First-principles data

B<sub>4</sub>BaMn<sub>3</sub>O<sub>12</sub> (space group R32) was studied in r2SCAN+U, where its magnetic moment per atom equals 0.55 μB per atom.

Within r2SCAN+rVV10, P<sub>6</sub>Pm<sub>2</sub>Sr<sub>3</sub>U (space group C2/m) is found to have an average partial charge on strontium by Bader partitioning of 1.43 e, an average partial charge on promethium by Bader partitioning of 1.74 e, an average partial charge on uranium by Bader partitioning of 1.85 e and an average partial charge on phosphorus by Bader partitioning of -1.60 e.

BaMgS<sub>4</sub>Sn (space group Fdd2) was studied in r2SCAN+rVV10, where its average partial charge on barium by Bader partitioning equals 1.54 e, its average partial charge on magnesium by Bader partitioning equals 1.68 e, its average partial charge on tin by Bader partitioning equals 1.59 e and its average partial charge on sulfur by Bader partitioning equals -1.20 e.

Au<sub>2</sub>NNi<sub>6</sub>S (space group R-3m) was studied in r2SCAN, where its NN Ni–N separation equals 1.86 Å, its NN Ni–S separation equals 2.09 Å and its NN Ni–Au separation equals 2.74 Å.

Within r2SCAN, BaGaMg<sub>2</sub>Pd (space group P4/mmm) is found to have a wavelength of the dip in R(λ) of 740 nm and a reflectance at the dip minimum of 41 %.

CoNiS<sub>4</sub> (space group P2/m) was studied in r2SCAN+rVV10, where its heat of formation equals -0.39 eV per atom.

Au<sub>4</sub>CaPd (space group F-43m) was studied in r2SCAN, where its first-neighbor distance r(Au–Au) equals 2.73 Å, its NN Ca–Au separation equals 3.21 Å and its NN Pd–Au separation equals 3.21 Å.

Ti4WRh3 (space group P4/mmm) was studied in r2SCAN, where its wavelength of the dip in R(λ) equals 420 nm and its reflectance at the dip minimum equals 47 %.

AgCuHgS<sub>4</sub>Sn (space group I-4) was studied in r2SCAN, where its elastic constant C<sub>11</sub> equals 80.6 GPa, its elastic constant C<sub>12</sub> equals 58.3 GPa, its elastic constant C<sub>13</sub> equals 55.9 GPa, its elastic constant C<sub>33</sub> equals 75.2 GPa, its elastic constant C<sub>44</sub> equals 26.0 GPa and its elastic constant C<sub>66</sub> equals 28.7 GPa.

Within r2SCAN, SSc<sub>3</sub> (space group Cmcm) is found to have a V<sub>zz</sub>(S) of -2.40 ×10²¹ V/m², a S quadrupolar asymmetry parameter η<sub>Q</sub> of 0.27, a S NQCC (absolute value) of 4.02 MHz and a highest zero-field quadrupole resonance frequency of the S nuclei of 2.04 MHz.

Within r2SCAN, V<sub>5</sub>W<sub>3</sub> (space group Cmmm) is found to have a plasma energy ħω_p of 6.81 eV, a square root of the mean-square Fermi velocity of 4.87 ×10⁵ m/s, a product of electrical resistivity ρ and carrier mean free path λ of 5.61 ×10⁻¹⁶ Ω m², a minimum plasma frequency of 6.67 eV, an ω<sub>p</sub>,max of 6.88 eV and a ρ<sub>0λ</sub> along the best axis of 5.27 ×10⁻¹⁶ Ω m².

AgMg<sub>2</sub>Zr<sub>2</sub> (space group I4/mmm) was studied in r2SCAN, where its unscreened plasma energy of the conduction electrons equals 4.45 eV, its minimum unscreened plasma energy over polarizations equals 3.63 eV, its lowest plasmon energy equals 11.00 eV, its −ε′/ε″ (633 nm) equals 0.46, its solar absorptivity of the opaque material equals 35 % and its daylight transmittance of a 10 nm film equals 21 %.